[HSE06 ΔSCF on r2SCAN+rVV10 geometries] amorphous InGaZnO4 with 6.9 OH per nm², surface Ga atom (bonded to 5 O; 2.1 Å below the adsorbate-free surface's top heavy atom) beside intact adsorbed InCl3, coverage 0.86 per nm² (remark: its lab check passed, but had no case like this; one small patch, and a learned potential made the glass; the surface is metastable, as it has a lower form; partly dissociated, with a bond stretched by over 18%; a bond of the surface opens): core-level Ga 2p3/2 binding-energy shift (relative to the substrate's own line) = 0.15 eV
[r2SCAN-D4//ωB97X-D3(BJ)] the gas-phase dissociative ionization e⁻ + AsO2H → As(O)H + O⁺ + 2 e⁻ (remark: not checked against measurements): thermochemical threshold energy at 0 K = 17.46 eV
[r2SCAN with a full core hole] amorphous mixed oxide of indium, gallium and zinc in the atomic proportions 1:3:2, O atom (of those within 4 Å) whose 1s level changes most at an O vacancy (charge +2) (remark: such values missed their lab check; a learned potential made the glass; some sites include a lasting rearrangement of the glass): onset of the O K-edge absorption (where the cross-section reaches 0.25 Mb, with 1 eV broadening, calibrated to ZnO's measured peak, mean over 16 sites) = 532.18 eV, onset of the O K-edge absorption (where the cross-section reaches 0.25 Mb, with 1 eV broadening, calibrated to ZnO's measured peak, lowest of 16 sites) = 531.46 eV, onset of the O K-edge absorption (where the cross-section reaches 0.25 Mb, with 1 eV broadening, calibrated to ZnO's measured peak, highest of 16 sites) = 532.90 eV, scatter (1σ) of the onset of the O K-edge absorption (over 16 sites) = 0.43 eV, onset of the O K-edge absorption (where the cross-section reaches 0.25 Mb, with 1 eV broadening, calibrated to ZnO's measured peak, mean over the 5 sites where it's bonded to 2 Ga and 1 Zn) = 531.99 eV, onset of the O K-edge absorption (where the cross-section reaches 0.25 Mb, with 1 eV broadening, calibrated to ZnO's measured peak, mean over the 3 sites where it's bonded to 3 Ga) = 532.41 eV
[r2SCAN with semicore states] amorphous mixed oxide of indium, gallium and zinc in the atomic proportions 5:1:3, Zn atom (bonded to 4 O at 1.92 to 1.99 Å), undefected host, quenched structure no. 1 (remark: such values missed their lab check; a learned potential made the glass): quadrupole coupling C_Q of ⁶⁷Zn = -19.0 MHz